Calculations on Ag2GeSeTe2 (No. 36) with PET-OMat-S (machine-learned potential) yield a bulk modulus K of 41 GPa. Calculations on HfCr5Ga2 (No. 115) with DFT-PBEsol yield a density of states within about 0.2 eV of the Fermi energy of 0.841 states/eV per atom.